Calculated properties

transition-state theory on rev-vdW-DF2//r²SCAN+rVV10 run on bare W(110), HfCl4 adsorbed on a full inhibitor layer of N,N-dimethylaniline (bound by PhNMe2 → C8H10N* + ½ H2; 2.0 per nm²), less one molecule per cell,, 1.48 nm² cell, gas at 10 Pa (remark: not checked against measurements; with estimated vibrations) finished: log10 of the equilibrium fractional coverage by the intact molecule, ignoring reactions (250 °C) = 0.0
transition-state theory on HSE06-D3(BJ)//r²SCAN+rVV10 run on a-Si₃N₄ with an areal density of 4.3 per nm² for NH₂ and 4.3 per nm² for NH, tricarbonyl(trimethylenemethane)ruthenium adsorbed on a full inhibitor layer of methanesulfonic acid (bound by MeSO3H + NH2* → CH3SO3* + NH3; 3.4 per nm²), cell footprint 1.16 nm², gas pressure set to 10 Pa (remark: not checked against measurements; one patch of a glass that a learned potential made; the slab has a lower form; with estimated vibrations) finished: log10 of the equilibrium fractional coverage by the intact molecule, ignoring reactions (250 °C) = -7.9
transition-state theory on HSE06-D3(BJ)//r²SCAN+rVV10 run on amorphous SiO₂ surface with an OH density of 4.1 nm⁻², bis(tert-butylimido)bis(dimethylamido)molybdenum adsorbed on a full inhibitor layer of butylphosphonic acid (bound by BuPO3H2 + OH* → PC4H10O3* + H2O; 3.4 per nm²), cell footprint 1.45 nm², gas pressure set to 10 Pa (remark: not checked against measurements; one patch of a glass that a learned potential made; the slab has a lower form; with estimated vibrations) finished: log10 of the equilibrium fractional coverage by the intact molecule, ignoring reactions (250 °C) = -7.2
transition-state theory on r²SCAN+rVV10 run on amorphous WO3 with 4.1 OH per nm² (a model of tungsten's native oxide), bis(ethylcyclopentadienyl)ruthenium adsorbed, 1.46 nm² cell, gas at 10 Pa (remark: not checked against measurements; one patch of a glass that a learned potential made) finished: log10 of the equilibrium fractional coverage by the intact molecule, ignoring reactions (250 °C) = -3.7